When Y5Zn (C2/m, #12) is calculated with DFT (r2SCAN), the largest spin moment within a sphere is 0.30 μB. We ran r2SCAN+rVV10 on Ag2BaSeSnTe3 (P1, #1) and found that its formation energy is -0.7 eV per atom. We ran DFT (r2SCAN) on Bi3CaO14Ru4 (C2, #5) and found that its magnetisation is 0.029 T and its spin polarisation at Fermi level is 15 %. When Bi3In4 (R-3, #148) is calculated with r2SCAN+rVV10, the states at the Fermi level per eV per atom of its element (In 5s) is 0.14, the states at the Fermi level per eV per atom of its element (In 5p) is 0.22, the states at the Fermi level per eV per atom of its element (Bi 6s) is 0.034 and the states at the Fermi level per eV per atom of its element (Bi 6p) is 0.48. When C17H19ClN2O3 (C2) is calculated with r2SCAN+rVV10, the computed band gap is 3.1 eV. We ran DFT (r2SCAN) on O7Pr3Ru (Amm2, #38) and found that its electron density of states mass is 3.1 m_e, its effective density of conduction states at 300 K is 1.4e+20 per cm³, its distance to the next conduction band of its spin is 0.00 eV, its hole mass is 13 m_e, its hole density of states mass is 9.6 m_e and its effective density of valence states at 300 K is 7.5e+20 per cm³. We ran DFT (r2SCAN) on GaSiTa4 (P4/mcc, #124) and found that its bulk modulus is 214 GPa. We ran r2SCAN+rVV10 on CeSSb (P4/nmm, #129) and found that its formation energy is -1.7 eV per atom. We ran DFT (r2SCAN) on AuBaPd (P-6m2, #187) and found that its quadrupole coupling size (Pd) is 127 MHz and its highest NQR line (Pd) is 38.1 MHz. We ran DFT (r2SCAN) on AgAl2Zr2 (P4/mbm, #127) and found that its resistivity times mean free path along worst axis is 44.3 ×10⁻¹⁶ Ω m². We ran DFT (r2SCAN) on Ge2Ir2Sr (I4/mmm, #139) and found that its plasma frequency is 4.03 eV, its rms Fermi velocity is 7.14 ×10⁵ m/s, its resistivity times mean free path is 22.4 ×10⁻¹⁶ Ω m², its lowest plasma frequency is 3.45 eV, its highest plasma frequency is 4.98 eV and its resistivity times mean free path along best axis is 16.4 ×10⁻¹⁶ Ω m². We ran DFT (r2SCAN) on AgCo2In4Ti4 (P2/m, #10) and found that its bulk modulus is 105 GPa. When La3Pt4Zn2 (C2/m, #12) is calculated with DFT (r2SCAN), the states at Fermi level with spin-orbit coupling is 0.57 per eV per atom and the cohesive energy with spin-orbit coupling is 4.92 eV/atom. We ran r2SCAN+rVV10 on Na2Y3AgSe6 (C2/m) and found that its electron density of states mass is 1.5 m_e, its effective density of conduction states at 300 K is 4.7e+19 per cm³, its distance to the next conduction band is 0.36 eV, its hole mass is 0.73 m_e, its hole density of states mass is 1.7 m_e and its effective density of valence states at 300 K is 5.5e+19 per cm³. When high-temperature monoclinic CrI3 is calculated with r2SCAN+U+rVV10, the hole mass within layers is 1.6 m_e, the hole density of states mass is 1.3 m_e, the effective density of valence states at 300 K is 3.6e+19 per cm³, the distance to the next valence band of its spin is 0.00 eV and the distance to the valence top of the other spin is 0.16 eV. We ran DFT (r2SCAN) on Mg8PtSn2 (Immm, #71) and found that its states at the Fermi level is 0.28 per eV per atom. We ran DFT (r2SCAN) on Li2Mg8Ni (C2/m, #12) and found that its states at the Fermi level per eV per atom of its element (Ni 3d) is 0.41. We ran r2SCAN+U on La2MnFeO6 (C2/m) and found that its computed band gap is 1.2 eV. We ran DFT (r2SCAN) on Ge2Ir3La (P6/mmm, #191) and found that its plasma frequency is 4.94 eV, its rms Fermi velocity is 8.03 ×10⁵ m/s, its resistivity times mean free path is 17.5 ×10⁻¹⁶ Ω m², its lowest plasma frequency is 2.93 eV, its highest plasma frequency is 7.50 eV and its resistivity times mean free path along best axis is 8.39 ×10⁻¹⁶ Ω m². When NbW3 (Fm-3m) is calculated with DFT (r2SCAN), the states at Fermi level with spin-orbit coupling is 0.43 per eV per atom and the cohesive energy with spin-orbit coupling is 7.34 eV/atom. We ran DFT (r2SCAN) on LaMgNi2 (P63/mmc, #194) and found that its reflectance (450 nm) is 51 %, its reflectance (550 nm) is 57 %, its reflectance (633 nm) is 57 % and its reflectance (650 nm) is 57 %. We ran r2SCAN+rVV10 on VS2 (P63mc) and found that its wavelength (dip in reflectance) is 420 nm and its reflectance (dip in reflectance) is 27 %. We ran DFT (r2SCAN) on La2IrAgGa (P21/m) and found that its states at the Fermi level per eV per atom of its element (La 5d) is 0.87, its states at the Fermi level per eV per atom of its element (La 4f) is 0.099, its states at the Fermi level per eV per atom of its element (Ir 5d) is 0.30, its states at the Fermi level per eV per atom of its element (Ag 4d) is 0.054, its states at the Fermi level per eV per atom of its element (Ga 4s) is 0.050 and its states at the Fermi level per eV per atom of its element (Ga 4p) is 0.71. We ran DFT (r2SCAN) on CuPdRh (P4/nmm, #129) (remark: metallic, and in good metals electrons carry most of the heat) and found that its bulk over shear modulus is 2.71, its longitudinal sound speed is 5.17 km/s, its transverse sound speed is 2.57 km/s, its mean sound speed is 2.88 km/s, its Debye temperature is 361 K and its minimum lattice thermal conductivity is 1.0 W/(m K). When Al5NaO12Ti2 (Pbam, #55) is calculated with DFT (r2SCAN), the elastic constant (C11) is 331 GPa, the elastic constant (C12) is 121 GPa, the elastic constant (C13) is 103 GPa, the elastic constant (C22) is 217 GPa, the elastic constant (C23) is 101 GPa and the elastic constant (C33) is 421 GPa. When Na2CaPbBr6 (R3) is calculated with r2SCAN+rVV10, the energy above hull is 23 meV/atom, the cohesive energy is 3.35 eV/atom, the density is 4.08 g/cm³ and the formation energy with spin-orbit coupling is -1.671 eV/atom. When AgPdSc2 (P4/mmm, #123) is calculated with DFT (r2SCAN), the plasma frequency is 5.99 eV, the rms Fermi velocity is 5.98 ×10⁵ m/s, the resistivity times mean free path is 8.46 ×10⁻¹⁶ Ω m², the lowest plasma frequency is 5.89 eV, the highest plasma frequency is 6.04 eV and the resistivity times mean free path along best axis is 8.38 ×10⁻¹⁶ Ω m². We ran DFT (r2SCAN) on PdZn2 (Cmcm, #63) and found that its formation energy is -0.4 eV per atom. When Fe2Ni9Sn (P4/mmm, #123) is calculated with DFT (r2SCAN), the site moments (Fe) is 3.22 μB. We ran DFT (r2SCAN) on BiC2Nb4S (P-6m2, #187) and found that its states at the Fermi level is 0.51 per eV per atom. When Al4BPt (I41/amd, #141) is calculated with DFT (r2SCAN), the wavelength (dip in reflectance) is 660 nm and the reflectance (dip in reflectance) is 37 %. We ran r2SCAN+rVV10 on C6H10N18O2 (P-1, #2) and found that its field gradient Vzz (O) is 26.5 ×10²¹ V/m², its field gradient's asymmetry (O) is 0.21, its quadrupole coupling size (O) is 16.4 MHz and its highest NQR line (O) is 4.87 MHz.